Computed values

Compound  System  Method  Remark  Shortest bond from adsorbate Ni to surface Ni [Å]  Shortest bond from adsorbate Ni to surface Al [Å]  Shortest bond from adsorbate N to surface Ni [Å]  Shortest bond from adsorbate N to surface Al [Å]  Shortest bond from adsorbate O to surface Al [Å]  Longest Ni-C bond length within the adsorbate [Å]
NiCp(NO) adsorbed on Al/Ni-terminated NiAl(110) precovered with 4.3 C2H5 per nm²  supercell area of 0.94 nm²  rev-vdW-DF2  the layer rearranges into a higher form than its reference, and a lower one may exist  2.45  2.53  1.88  1.91  1.84  2.21